gaseous triplet RuH2(O)(PF3)3 was studied in ωB97X-D3(BJ) (remark: a species has a lower, rearranged form; a species is a high-lying triplet, not what would really form), where its dipole moment equals 1.31 D.

Within DD-r2SCAN + one-dimensional multiphonon theory with HSE06 coupling, a C-on-O substitution (CO) in MgO (total magnetic moment 1 μB for q = +3 and 2 μB for q = +2, metastable configuration at q = +2) (remark: it has rearranged away from the named sites; one charge is never the lowest (negative U); from an extrapolated curve; such values missed their lab check badly, and real capture can be far faster) is found to have a direct multiphonon capture cross-section at 300 K (electron capture at charge +3) of 3.2e-18 cm².

a perfect crystal of hcp Ru (T = 0 K, pulled ⊥ (10-11), fixed transverse lattice, no shear, minimal cell (no slip possible), σ > 0 in tension) was studied in DFT-PBEsol, where its normal stress (at 18% strain) equals 49.9 GPa, its normal stress (at 19.5% strain) equals 49.9 GPa, its normal stress (at 20.25% strain) equals 49.8 GPa, its normal stress (at 21% strain) equals 49.6 GPa, its normal stress (at 24% strain) equals 47.9 GPa and its normal stress (at 27% strain) equals 45.6 GPa.

A surface Si atom (bonded to 3 Ge, and to Al of the adsorbate; level with the adsorbate-free surface's top heavy atom) beside the adsorbed product of the step Si-H* + AlMe3 → Si-AlMe2* + CH4 on Si0.5Ge0.5(100)-(2×1):H with one H per dimer atom (θ = 0.82 nm⁻²) was studied in r2SCAN ΔSCF on r2SCAN+rVV10 geometries (remark: its lab check passed, but had no case like this; one random arrangement of the alloy; the product may have lower forms), where its core-level Si 2p3/2 binding energy (from the vacuum level of the adsorbate-free surface, calibrated to one measured line) equals 103.68 eV, its core-level Si 2p3/2 binding-energy shift (relative to the substrate's own line) equals -0.28 eV, its initial-state part of the Si 2p3/2 shift (relative to the substrate's own line) equals -0.32 eV and its final-state (screening) part of the Si 2p3/2 shift (relative to the substrate's own line) equals 0.04 eV.

OH adsorbed on hydroxylated α-Al2O3(0001), with 5.1 terminal OH and 5.1 bridging OH per nm² (not dissociated, surface concentration 0.73E14 cm-2) was studied in HSE06-D3//r2SCAN+rVV10 (remark: not checked against measurements; the gap nearly closes, so it's sensitive to the cell and method; at best metastable, as a reacted form is lower in r2SCAN+rVV10; a bond of the surface opens), where its adsorption energy (negative if bound) equals -0.86 eV.

Within LAK on r2SCAN geometries, an H atom (neighbours Ga at 1.57 Å (which has 4 O); nearest O at 2.29 and 2.64 Å) at an O vacancy with one H 3.7 Å away (charge 0; as H on metal; the missing O was bonded to 1 In and 2 Ga; the metals nearest to the vacant site are In at 1.7 Å, Ga at 1.8 Å, In at 2.7 Å, Ga at 2.8 Å and Ga at 3.2 Å) in amorphous In-Ga-Zn oxide (In:Ga:Zn = 1:2:1) (remark: a learned potential made the glass; it may ionize in a larger cell; this form is never the stable one in HSE06) is found to have a net s spin on the atom (in its PAW sphere) of 0.004 electrons.

A surface O atom (bonded to H and 2 Zn; donating an H bond to O; 0.1 Å above the adsorbate-free surface's top heavy atom) beside the adsorbed product of the step O-Ga(NMe2)2* + H2O → O-Ga(NMe2)(OH)* + HNMe2 (earlier: Ga(NMe2)3 monomer binds at O-H and loses NMe2 as HNMe2) on hydroxylated wurtzite ZnO(0001), with 5.6 bridging OH per nm² (coverage 0.92 per nm²) was studied in HSE06 ΔSCF on r2SCAN+rVV10 geometries (remark: its lab check passed, but had no case like this; the slab has an unscreened polarization field; the slab's own field lowers the top's lines by roughly 0.2 eV against the substrate's; the product may have lower forms), where its core-level O 1s binding energy (from the vacuum level of the adsorbate-free surface, calibrated to one measured line) equals 533.38 eV and its core-level O 1s binding-energy shift (relative to the substrate's own line) equals 0.26 eV.

Within PBEsol on HSE06 geometries, a Pb-on-Hf substitution (PbHf) in m-HfO2 (charge -1, spin 1/2, about C1 symmetry, nucleus: O with 2 Hf at 1.99 to 2.08 Å and 1 Pb at 2.16 Å, 2.16 Å from the atom with the most spin) (remark: this charge is never the stable one) is found to have an isotropic ¹⁷O hyperfine coupling a of -50.1 MHz, an axial ¹⁷O hyperfine coupling b (A∥ = a + 2b) of -15.4 MHz, a quadrupole coupling eQVzz/h of ¹⁷O of -1.85 MHz and a net spin on the atom (in its Voronoi cell) of 0.098 electrons.

Within DFT-r2SCAN, a Zn-on-Ga substitution complexed with a Mg-on-Ga substitution (ZnGa–MgGa) in GaN (most stable geometry for each charge state) (remark: the pair may not be bound; its two charges lie on unlike sites or axes; not checked against measurements) is found to have a transition level above valence band (-1/-2) of 0.77 eV, a pressure coefficient of the transition level's height above the valence band (-1/-2) of 5 meV/GPa and a pressure coefficient of the transition level's depth below the conduction band (-1/-2) of 30 meV/GPa.

The etch step (*N)SiF3 + Cl(g) → *N• + SiClF3(g) (Cl• breaking the last Si-N back bond, from the Si side; once the site has reacted with 2 HF) on amorphous Si3N4 with 4.3 F and 4.3 NH per nm² (site with one Si atom initially bonded to three F (1.57, 1.58, 1.58 Å) and one N (1.67 Å), 1.16 nm² surface cell) was studied in r2SCAN+rVV10 (remark: one patch of a glass that a learned potential made; one site of one small amorphous model; the surface is metastable, as it has a lower form), where its Si-Cl distance at the transition state (a bond that the reaction forms) equals 2.01 Å, its Si-N distance at the transition state (a bond that the reaction breaks) equals 2.63 Å and its lower bound on the transition state's imaginary frequency equals 36 cm-1.

Within DFT-r2SCAN, a Ga atom (bonded to 5 O; 2.78 Å from the defect) at interstitial H (charge +1; as a hydroxyl; nearest metals Ga at 2.4 Å, Ga at 2.4 Å, Zn at 2.4 Å, Ga at 2.8 Å and Zn at 3.1 Å) in non-crystalline In–Ga–Zn oxide with [In]:[Ga]:[Zn] = 1:4:1 (remark: such values missed their lab check; a learned potential made the glass; the sign means little, as η is near 1) is found to have a quadrupole coupling C_Q of ⁷¹Ga of -10.4 MHz and a field-gradient asymmetry η of 0.92.

Within spin-polarized r2SCAN+rVV10 on geometries relaxed without spin, the short-circuited TiN(111)/Pca2_1-Hf0.5Zr0.5O2(001)/TiN(111) heterostructure with each electrode terminated by its Ti plane (8 cation planes thick, ordered alloy, rock-salt TiN strained to fit the film, abrupt single-domain model, polarization counted from cubic fluorite, with W in place of the metal of the electrode's first plane at its top interface, at the bottom electrode) (remark: the same calculation in r2SCAN+rVV10 missed its lab check; includes any change in the interface's bonding) is found to have a change in the electron barrier on polarization switching (pointing away from the electrode minus toward it) of 0.57 eV.

the gas-phase dissociative ionization e⁻ + SiCl3(iPr-amd) → SiCl3 + iPr-amd⁺ (rearranged) + 2 e⁻ (iPr-amd: N,N'-diisopropylacetamidinato) was studied in r2SCAN-D4//ωB97X-D3(BJ) (remark: not checked against measurements), where its thermochemical threshold energy at 0 K equals 9.58 eV.

An O atom (of a hydroxyl; neighbours In at 2.24 Å (which has 6 O), In at 2.37 Å (6 O), In at 2.46 Å (6 O); H at 0.971 Å; 0.97 Å from the defect) at interstitial H (charge +1; as a hydroxyl; nearest metals In at 2.7 Å, Zn at 2.7 Å, In at 2.8 Å, In at 2.9 Å and In at 3.2 Å) in indium zinc oxide (amorphous, 5 In per 1 Zn) was studied in DFT-r2SCAN (remark: not checked against measurements; a learned potential made the glass; includes a lasting rearrangement of the glass; without the cell's charged background, about 0.2 eV higher per unit of positive charge; with the core hole its sign may differ), where its initial-state O 1s binding-energy shift (relative to its element's mean in the defect-free film) equals 0.80 eV and its initial-state O 1s binding-energy shift (relative to the same atom without the defect) equals 0.55 eV.

Within DFT-r2SCAN, MgZnO2 (Pmc21) with Ga on 6.25% of the Mg sites (1.3×10²¹ cm⁻³) (ordered alloy, periodic array of neutral dopants, at the undoped r2SCAN lattice) (remark: not checked against measurements) is found to have a change from spin-orbit coupling in the Fermi level's depth in the band (undoped host with as many electrons in rigid bands) of 0.000 eV.

SiCl3CH3(ads) → CH3(ads) + SiCl3(ads) on mixed-terminated (Si/Ti) Ti5Si3(0001) was studied in harmonic transition-state theory on r2SCAN+rVV10//rev-vdW-DF2 (remark: the same calculation in rev-vdW-DF2 missed its lab check on barriers; run without spin, with rev-vdW-DF2's change with spin added; the program warned about an electronic state; only an estimate, as no saddle converged), where its log10 of the forward rate constant in s⁻¹ (200 °C) equals 10.3, its log10 of the forward rate constant in s⁻¹ (300 °C) equals 10.9, its log10 of the forward rate constant in s⁻¹ (400 °C) equals 11.2, its log10 of the backward rate constant in s⁻¹ (300 °C, per site at unit coverages) equals -10.5 and its log10 of the reaction probability per collision from the gas (300 °C) equals 0.0.

Within ωB97M-V/SMD//B3LYP-D4, the aqueous cleavage of the Si-B bond of SiH2(OH)-BH3⁻ (a cluster model of boron-doped silicon) by water (helped by H3PO4) (3 extra explicit H2O, [etchant] = 1 M, direct route, no adduct) (remark: this method missed its lab check; the change with temperature is unreliable) is found to have a Gibbs energy barrier at 80 °C (largest rise from the reactants or any minimum reached first) of 90.3 kJ/mol, a log10 of the Eyring rate per bond in s⁻¹ (80 °C, 1 mol/L of etchant) of -0.5, a Gibbs energy barrier at 160 °C (largest rise from the reactants or any minimum reached first) of 105.5 kJ/mol and a log10 of the Eyring rate per bond in s⁻¹ (160 °C, 1 mol/L of etchant) of 0.2.

Within HSE06 ΔSCF on r2SCAN+rVV10 geometries, an S atom (bonded to H and C, and to Zr of the surface; donating an H bond to O) of intact adsorbed MeSH on bare (-111) surface of monoclinic ZrO2 (θ = 0.75 nm⁻²) (remark: not checked against measurements; at best metastable, as a reacted form is lower) is found to have a core-level S 2p3/2 binding-energy shift (relative to S bonded to H and C in gaseous MeSH) of -0.85 eV.

Within DFT-HSE06, a S-on-O substitution (SO) in ordered Hf0.5Zr0.5O2 (Pc, #7) (on the O sublattice with 2 Hf and 1 Zr neighbours, average bond length 2.11 Å, total magnetization 0 μB for q = +2 and 1 μB for q = +1, in a metastable structure at q = +1) (remark: a lower electronic state was found; one charge is never the lowest (negative U); the carrier changes its orbital on the way; one vibration describes it poorly; from an extrapolated curve; such barriers missed their lab check, and real ones can be far lower) is found to have a classical capture barrier from the configuration-coordinate curves (electron capture at charge +2) of 0.02 eV.

Within one-shot HSE06 on r2SCAN+rVV10 orbitals and geometries, an isolated slab with 6 metal-atom layers built from bulk P21/c HfO2 in the (001) orientation (p(2×1), clean surfaces, 2 Lu on Hf sites plus 1 O vacancy per 53 Å², dopants one cation layer below the surface) (remark: not checked against measurements; includes a move of the O vacancy to the surface) is found to have a solution energy (taking up bixbyite Lu2O3 and giving off monoclinic HfO2) of 0.287 eV per Lu.

Within PBEsol on rescaled r2SCAN geometries, a free-standing (001) slab, 1.75 nm thick, of TiSi (Pnma, #62) (atomic layers: 28, termination: Si/Ti on both faces, cut 1.13 Å above the next Si/Ti layer, temperature: 300 K, transport direction: [010]) (remark: not checked against measurements) is found to have a ballistic conductance per width of 5.89 G₀/nm, a ballistic conductance per cross-sectional area of 0.263 ×10¹⁵ S/m², a ratio to the bulk's ballistic conductance per area of 1.00 and a ratio to the bulk's conductivity (at the same constant relaxation time) of 0.624.

Within r2SCAN+rVV10, the reaction H2S(g) → SH* + H* (dissociative adsorption; SH goes to the In atom and H to the P atom) at two top atoms that face each other across a trough (bare In and bare P) on clean InP(110) (1.47 nm² cell) (remark: its k-points omit Γ, so the gap may be too wide) is found to have a highest occupied level of the slab (before the step, relative to vacuum) of -5.61 eV and a lowest unoccupied level of the slab (before the step, relative to vacuum) of -3.66 eV.

Within r2SCAN+rVV10, the reaction W-O + HBr → W-Br + H-O of one molecule with one W-O bond in glassy WO3 (at one 1.7 Å bond picked for a low transition state, with the attacked W bonded to 5 O, and the leaving O to 1 W, at the transition state) (remark: a learned potential made the glass; its cells are open ones, with large voids; the attacked bond doesn't fully break) is found to have a distance from the attacked W to the leaving O of 1.75 Å, a distance from the attacked W to the molecule's Br of 3.88 Å, a distance from the molecule's Br to the transferred H of 1.53 Å and a distance from the leaving O to the transferred H of 1.46 Å.

a wurtzite-type Al0.67Sc0.33N(0001) capacitor with Ti-terminated TiN(111) electrodes at zero bias (8 cation planes thick, ordered alloy with zigzag chains of the rarer cation, rock-salt TiN strained to fit the film, abrupt single-domain model, polarized from bottom to top, with one added H atom in the layer of cation plane 3 from the bottom, one per 55 Å², neutral cell, planes counted from the interface that the polarization points away from) was studied in r2SCAN+rVV10 (remark: not checked against measurements; the electrode is strained by up to 5.6%), where its density of states at the Fermi level in cation plane 7 equals 0.0054 per eV per cation and its density of states at the Fermi level in cation plane 8 equals 0.018 per eV per cation.

An O atom (bonded to 1 In and 2 Ga; 2.53 Å from the defect) at an O vacancy (charge +2; the missing O was bonded to 2 In and 1 Ga; nearest metals In at 1.7 Å, Ga at 2.1 Å, In at 2.5 Å, Ga at 2.8 Å and Zn at 3.0 Å) in non-crystalline In–Ga–Zn oxide with [In]:[Ga]:[Zn] = 2:3:1 was studied in LAK on r2SCAN geometries (remark: such values missed their lab check; a learned potential made the glass; includes a lasting rearrangement of the glass), where its quadrupole coupling C_Q of ¹⁷O equals 6.32 MHz.

vacant Al site near the boundary between Al2O3 and Al0.25Ga0.75N(0001) (4.1 Å deep in Al0.25Ga0.75N from interface 2, the N-polar (000-1) face of Al0.25Ga0.75N in contact with Al2O3, 4-fold N coordinated) was studied in DFT-HSE06 (remark: one site in one model; this method missed its lab check), where its isotropic N-14 hyperfine coupling of the atom with the most spin (charge state -2) equals 39.0 MHz.

Within HSE06 ΔSCF on r2SCAN+rVV10 geometries, a C atom (in CH2O; bonded to 2 H and O, and to Si of the surface) of reacted HCHO (inserted into a surface Si-Si bond) on (2×1)-reconstructed Si(100) surface with each dimer atom capped by one Cl (θ = 0.85 nm⁻²) (remark: not checked against measurements; other products may be lower) is found to have a core-level C 1s binding-energy shift (relative to C bonded to 2 H and O in gaseous HCHO) of -3.67 eV.

the Si-O bond-breaking step in the wet etch of Si(OSiH3)(CH3)2-OSiH3 (low-k organosilicate glass cluster model) by aqueous HF with HCl (3 additional explicit water molecules, 1 M preassociated etchant, associative pathway) was studied in PBE0-D3(BJ)/SMD//B3LYP-D4 (remark: this method missed its lab check), where its Gibbs energy barrier at 25 °C (largest rise from the reactants or any minimum reached first) equals 83.5 kJ/mol and its log10 of the Eyring rate per bond in s⁻¹ (25 °C, 1 mol/L of preassociated etchant) equals -1.8.

N2H4 on the clean bixbyite In2O3(111) surface (coverage 0.56 per nm², reacted: split into N2H2 (unbound) and 2 × H (on O), 2 N-H bonds opened) was studied in r2SCAN+rVV10 (remark: electrons probably enter the slab's conduction band, so it's sensitive to the cell and method; other products may be lower), where its reactive adsorption energy from the gas (negative if exothermic) equals -0.86 eV.

Within LAK on r2SCAN geometries, an In atom (bonded to 6 O at 2.09 to 2.27 Å) in non-crystalline In–Ga–Zn oxide with [In]:[Ga]:[Zn] = 3:1:1 (defect-free, melt-quenched sample 5) (remark: such values missed their lab check, which had only other elements; a learned potential made the glass) is found to have a quadrupole coupling C_Q of ¹¹⁵In of -211 MHz.

Within DFT-r2SCAN, an O atom (bonded to 2 In and 1 Zn; to 3 In and 1 Zn without the defect; 1.58 Å from the defect) at interstitial H (charge +1; as a hydroxyl; nearest metals In at 2.5 Å, In at 2.6 Å, Zn at 2.7 Å, In at 2.8 Å and Zn at 2.9 Å) in indium zinc oxide (amorphous, 2 In per 1 Zn) (remark: not checked against measurements; a learned potential made the glass; without the cell's charged background, about 0.2 eV higher per unit of positive charge; with the core hole its sign may differ) is found to have an initial-state O 1s binding-energy shift (relative to its element's mean in the defect-free film) of -0.16 eV and an initial-state O 1s binding-energy shift (relative to the same atom without the defect) of -0.13 eV.

Antisite mixing between the sublattices of ScAl (Pm-3m, #221) (long-range order 0.75, with 1 for full order and 0 for random, initialized ferromagnetically, frozen ions, averaged over crystal directions) was studied in LDA + Kubo-Greenwood on PBEsol geometries (remark: not checked against measurements; relaxed without spin), where its residual resistivity of one spin channel alone (spin parallel to the starting moments) equals 310 μΩ cm and its residual resistivity of one spin channel alone (spin antiparallel to the starting moments) equals 310 μΩ cm.